compound; symmetry; functional; result
La10Si8O3; P6/mmm, hexagonal; DFT-r2SCAN; "ratio of the second-largest to the largest principal plasma energy 0.75; solar absorptance αs (flat surface) 54 %; luminous transmittance in daylight (200 nm film) 0.00 %; negative of the ratio of the real to the imaginary part of the permittivity at 555 nm 0.00; reflectance at 555 nm 44 %; reflectance difference between polarizations at 555 nm 8 points"
(100)-oriented HgAg2SiSe2S2 surface; C2, monoclinic; r²SCAN+rVV10; ionisation energy 5.21 eV
Zn2CdS3; Cmc21, orthorhombic; DD-RSH-CAM with spin-orbit coupling; calculated energy gap 3.56 eV
Cu2Ca; Fd-3m, cubic; DFT-r2SCAN; "mean interband contribution to Im ε between 800 and 2500 nm 43.5; mean absorption cross section per unit volume of a small sphere in water at wavelengths from 700 to 1350 nm 3.1 μm² per μm³; mean absorption cross section per unit volume of a small sphere in water at wavelengths from 400 to 700 nm 35.4 μm² per μm³"